First-principles data

Hartree-Fock gives BSi2As (I-42d) (-0.5% biaxial strain in the (100) plane) an energy difference ΔE with respect to the unstrained lattice of 0.711 meV atom⁻¹ and a direction-averaged in-plane stress σip (positive for tension) of -1.368 GPa. r2SCAN+D3(BJ)-ATM predicts that cubic Fr2AgGaF6 (Fm-3m) ((111) in-plane biaxial strain of -0.75%) has an energy difference ΔE with respect to the unstrained lattice of 0.473 meV atom⁻¹ and a direction-averaged in-plane stress σip (positive for tension) of -0.573 GPa.